{"compound": "hydroxylated wurtzite ZnO(0001), with 5.6 bridging OH per nm²", "system": "Al atom (in C4H10AlO; bonded to O and C, and to 2 O of the surface) of the adsorbed product of the step O-H* + AlMe2(OiPr) → O-AlMe(OiPr)* + CH4, coverage 0.92 per nm²", "method": "r2SCAN+rVV10", "remark": "the slab has an unscreened polarization field; the product may have lower forms", "bond length d(Al-O) [Å]": 1.87, "bond length d(Al-C) [Å]": 1.96, "minimum Al–O bond distance to the substrate [Å]": 1.74, "maximum Al–O bond distance to the substrate [Å]": 1.78, "height above the topmost non-hydrogen atom of the adsorbate-free surface [Å]": 1.2}